With GGA-PBEsol, we obtain for a slab cut parallel to the (101) plane of intermetallic TaCu (thickness ≈ 10 Å, indexed as {221} in the underlying cubic cell, Al substituted for the outermost Cu) a work function Φ of 4.63 eV.
With GGA-PBEsol, we obtain for intermetallic PtCu<sub>2</sub>(10-10) surface (space group No. 164) (11.6 Å thick) a work function Φ of 5.08 eV.
With HSE, we obtain for intermetallic Nb<sub>2</sub>Cu(101) surface (space group No. 140) (5.7 Å thick) a work function Φ of 4.00 eV.
With r²SCAN, we obtain for a (101)-oriented surface of hafnium copper phosphide (Hf<sub>4</sub>CuP) (space group No. 124) (8.1 Å thick) a work function Φ of 3.65 eV.
Calculations on intermetallic Ba<sub>2</sub>LaAg<sub>6</sub>(10-10) surface (space group No. 191) (14.4 Å thick) with HSE yield a work function Φ of 2.80 eV.
With r²SCAN+rVV10, we obtain for the (110) surface of Ti5CN4 (space group I4/mmm) (8.4 Å film) a work function Φ of 3.00 eV.
Calculations on intermetallic RuCoGa<sub>2</sub>(110) surface (space group No. 225) (10.3 Å thick) with HSE yield a work function Φ of 4.65 eV.
Calculations on a (110)-oriented surface of hafnium platinum aluminum antimonide (Hf<sub>2</sub>Pt<sub>2</sub>AlSb) (space group No. 122) (4.4 Å thick) with vdW-DF-cx yield a work function Φ of 3.82 eV.